Computed values

Within optB86b-vdW on r2SCAN geometries, Co_C in Ta2AlC (P63/mmc) (remark: not checked against measurements) is found to have an E_sol(Co), μ_Co = E_bulk(Co), μC = E(diamond) of 4.65 eV.
One triplet O2 molecule in non-crystalline HfSiO4 (at one cell's lowest site, centred 2.68 Å from the nearest atom of the undisturbed glass, closest contact O to O 2.68 Å) was studied in r2SCAN+rVV10 (remark: not checked against measurements; a learned potential made the glass; the search can miss sites where the gas takes an electron or reacts), where its incorporation energy relative to the isolated gas species (negative if bound) equals -0.20 eV and its E_sol(with ZPE) − E_sol(without ZPE) equals 0.04 eV.
Within PBEsol on r2SCAN geometries, an extra Mo atom in amorphous In2O3 (charge 0, mean over cells' lowest sites) (remark: not checked against measurements; a learned potential made the glass; charge or spin leaves the guest in some cells) is found to have a solution energy with respect to elemental bulk Mo of -0.61 eV and a solution energy (atomic Mo reference) of -7.72 eV.
Within PBE0-D3(BJ) on r2SCAN+rVV10 geometries, one Kr atom in borophosphosilicate glass with three B and two P to 14 Si (modelled as Si28B6P4O75) (at one cell's lowest site, centred 3.06 Å from the nearest atom of the undisturbed glass, closest contact Kr to O 3.18 Å) (remark: not checked against measurements; the glass is a bond-switching model) is found to have an incorporation energy relative to the isolated gas species (negative if bound) of -0.25 eV.
Within DD-PBE0 on r2SCAN geometries, an excess Bi atom in non-crystalline SiO2 (charge +3, Fermi level at mid-gap, mean over cells' lowest sites) (remark: not checked against measurements; a learned potential made the glass) is found to have a solution energy (atomic Bi reference) of 3.49 eV.
Within RPBE on r2SCAN geometries, Mn on Ti's site in TiN (Fm-3m) (remark: not checked against measurements) is found to have a solution energy of Mn relative to bulk Mn and bulk Ti of 3.07 eV.
Within optB86b-vdW on r2SCAN geometries, Zr_Al in CuAl2 (copper dialuminide) (I4/mcm) (rich limits set by the pure elements or spontaneous vacancies, ignoring other compounds) (remark: not checked against measurements) is found to have a dissolution energy of Zr from bulk Zr (Cu-rich) of -0.85 eV and a dissolution energy of Zr from bulk Zr (Al-rich) of -0.61 eV.
One H2O molecule in non-crystalline ZrO2 (at one cell's lowest site, centred 2.12 Å from the nearest atom of the undisturbed glass, closest contact H to O 1.31 Å) was studied in PBE0-D3(BJ) on r2SCAN+rVV10 geometries (remark: not checked against measurements; a learned potential made the glass; bonds of the glass change; for the intact gas, which may also react with the glass), where its incorporation energy relative to the isolated gas species (negative if bound) equals -0.96 eV.
Within PBEsol on r2SCAN geometries, W_Ta in Ta2C (tantalum hemicarbide) (P-3m1) (rich limits set by the pure elements or spontaneous vacancies, ignoring other compounds) (remark: not checked against measurements) is found to have a dissolution energy of W from bulk W (Ta-rich) of 0.74 eV and a dissolution energy of W from bulk W (C-rich) of -0.26 eV.
One CH4 molecule in amorphous Si-O-C network in which 9% of the atoms are C and none are H (model stoichiometry Si42C10O64) (at one cell's lowest site, centred 3.35 Å from the nearest atom of the undisturbed glass, closest contact H to O 3.01 Å) was studied in PBE0-D3(BJ) on r2SCAN+rVV10 geometries (remark: not checked against measurements; the glass is a bond-switching model), where its incorporation energy relative to the isolated gas species (negative if bound) equals -0.37 eV.
Within r2SCAN+rVV10 on rescaled r2SCAN geometries, B trapped at a vacancy of Sc in Al3Sc (Pm-3m) (B next to 4 Al and 1 Sc, including the vacancy's formation, B taken from α-rhombohedral B, removed Sc referred to the pure element) (remark: not checked against measurements; a site further from the vacancy may bind it more) is found to have a dissolution energy neglecting zero-point vibrations of 4.09 eV.
Within r²SCAN, one excess Ru atom in amorphous Si-rich silicon nitride (SiN) hydrogenated to 13 at.% H (charge -1, Fermi level at mid-gap, mean over cells' lowest sites) (remark: not checked against measurements; the glass is a bond-switching model) is found to have a solution energy with respect to elemental bulk Ru of 1.49 eV and a solution energy (atomic Ru reference) of -4.78 eV.
Within r²SCAN, Ni on N's site in MoN (Pnma) (remark: not checked against measurements; the perfect host can distort, which makes this less sure) is found to have a dissolution energy of Ni with bulk Ni and N2 as reference states of 4.26 eV.
Ru_i in IrO2 (iridium oxide) (P42/mnm) was studied in optB86b-vdW on r2SCAN geometries (remark: not checked against measurements), where its Ru defect formation energy (reference: elemental bulk Ru) equals 4.79 eV.
Within r2SCAN on r2SCAN+rVV10 geometries, one CH4 molecule in a-C:H (36 at.% H, C96H54) (at one cell's lowest site, centred 2.8 Å from the nearest atom of the undisturbed glass, closest contact H to H 2.33 Å) (remark: not checked against measurements; the glass is a bond-switching model) is found to have an incorporation energy relative to the isolated gas species (negative if bound) of -0.13 eV.
Within HSE06 on r2SCAN geometries, an extra Ru atom in organosilicate glass (SiCOH) with two methyl groups to three Si (charge +1, Fermi level at mid-gap, mean over cells' lowest sites) (remark: not checked against measurements; the glass is a bond-switching model) is found to have a solution energy (atomic Ru reference) of -1.21 eV.
an extra Tl atom in hydrogenated amorphous silicon nitride (SiN:H) with 20% H (charge 0, mean over cells' lowest sites) was studied in HSE06 on r2SCAN geometries (remark: not checked against measurements; the glass is a bond-switching model; the guest binds to a flaw of the glass in some cells), where its solution energy (atomic Tl reference) equals 0.01 eV.
Within DD-PBE0 on r2SCAN geometries, an extra Ru atom in organosilicate glass (SiCOH) whose bridges are one-quarter CH2 (charge +3, Fermi level at mid-gap, mean over cells' lowest sites) (remark: not checked against measurements; the glass is a bond-switching model; charge or spin leaves the guest in some cells; an electronic state is unsure) is found to have a solution energy (atomic Ru reference) of 5.14 eV.
one Ge interstitial in FSG (SiOF) with 7% F (charge +2, Fermi level at mid-gap, mean over cells' lowest sites) was studied in r2SCAN+rVV10 on r2SCAN geometries (remark: not checked against measurements; the glass is a bond-switching model), where its solution energy with respect to elemental bulk Ge equals 4.05 eV and its solution energy (atomic Ge reference) equals 0.00 eV.
Within RPBE on r2SCAN geometries, Al_Zr in ZrB2 (zirconium diboride) (P6/mmm) (rich limits set by the pure elements or spontaneous vacancies, ignoring other compounds) (remark: not checked against measurements; may not be converged with the cell's size) is found to have a dissolution energy of Al from bulk Al (Zr-rich) of 3.42 eV and a dissolution energy of Al from bulk Al (B-rich) of 0.43 eV.
Within optB86b-vdW on r2SCAN geometries, In_Si in NiSi (nickel monosilicide) (Pnma) (rich limits set by the pure elements or spontaneous vacancies, ignoring other compounds) (remark: not checked against measurements) is found to have a dissolution energy of In from bulk In (Ni-rich) of 0.29 eV and a dissolution energy of In from bulk In (Si-rich) of 1.27 eV.
Within PBEsol on r2SCAN geometries, an excess Ca atom in non-crystalline Si4O5N2 (charge +1, Fermi level at mid-gap, mean over cells' lowest sites) (remark: not checked against measurements; a learned potential made the glass) is found to have a solution energy with respect to elemental bulk Ca of -1.47 eV and a solution energy (atomic Ca reference) of -3.58 eV.
one excess Ba atom in hydrogenated a-SiCN at 39 at.% H (charge +2, Fermi level at mid-gap, mean over cells' lowest sites) was studied in HSE06 on r2SCAN geometries (remark: not checked against measurements; the glass is a bond-switching model; the glass settled further in some cells), where its solution energy (atomic Ba reference) equals -2.15 eV.
Within r²SCAN, Ti_i in TaN (tantalum nitride) (P-6m2) (remark: not checked against measurements) is found to have a Ti defect formation energy (reference: elemental bulk Ti) of 11.06 eV.
Si_N in NbN (niobium nitride) (P-6m2) (rich limits set by the pure elements or spontaneous vacancies, ignoring other compounds) was studied in RPBE on r2SCAN geometries (remark: not checked against measurements), where its dissolution energy of Si from bulk Si (Nb-rich) equals 2.94 eV and its dissolution energy of Si from bulk Si (N-rich) equals 4.85 eV.
Ni_Mo in Mo2N (dimolybdenum nitride) (I41/amd) was studied in RPBE on r2SCAN geometries (remark: not checked against measurements; the host's order may not be its lowest; the perfect host can distort, which makes this less sure; the ideal crystal is unstable in this method; may not be converged with the cell's size), where its solution energy of Ni relative to bulk Ni and bulk Mo equals 0.21 eV.
Within PBE0-D3(BJ) on r2SCAN+rVV10 geometries, one Ne atom in hydrogenated amorphous silicon carbide (SiC:H) with 42% H (modelled as Si40C44H60) (at one cell's lowest site, centred 2.33 Å from the nearest atom of the undisturbed glass, closest contact Ne to H 2.38 Å) (remark: not checked against measurements; the glass is a bond-switching model) is found to have an incorporation energy relative to the isolated gas species (negative if bound) of -0.01 eV.
Within RPBE on rescaled r2SCAN geometries, H bound to the Ti vacancy in Ti2AlN (P63/mmc) (H next to 1 Al and 2 Ti, including the vacancy's formation, H taken from H2 gas, removed Ti referred to the pure element) (remark: not checked against measurements) is found to have a dissolution energy neglecting zero-point vibrations of 3.10 eV and a solution energy E_sol with r²SCAN ZPE of 3.19 eV.
One Ne atom in OSG network (SiCOH) of composition Si32C16O48H32 whose bridging units are 25% CH2 (at one cell's lowest site, centred 2.73 Å from the nearest atom of the undisturbed glass, closest contact Ne to H 2.74 Å) was studied in rev-vdW-DF2 on r2SCAN+rVV10 geometries (remark: not checked against measurements; the glass is a bond-switching model), where its incorporation energy relative to the isolated gas species (negative if bound) equals -0.07 eV.
Within PBEsol on r2SCAN geometries, Co_C in WC (tungsten carbide) (P-6m2) (remark: not checked against measurements) is found to have an E_sol(Co), μ_Co = E_bulk(Co), μC = E(diamond) of 5.71 eV.
Within r2SCAN+rVV10, one HF molecule in fluorine-doped silicate glass (SiOF) with 7 at% F (Si36F8O68 supercell) (at one cell's lowest site, centred 2.76 Å from the nearest atom of the undisturbed glass, closest contact H to O 1.72 Å) (remark: not checked against measurements; the glass is a bond-switching model) is found to have an incorporation energy relative to the isolated gas species (negative if bound) of -0.54 eV and an E_sol(with ZPE) − E_sol(without ZPE) of 0.07 eV.
Within r2SCAN on r2SCAN+rVV10 geometries, one Ar atom in a-BN with sp² hybridization (at one cell's lowest site, centred 3.15 Å from the nearest atom of the undisturbed glass, closest contact Ar to B 3.16 Å) (remark: not checked against measurements; the glass is a bond-switching model) is found to have an incorporation energy relative to the isolated gas species (negative if bound) of -0.01 eV.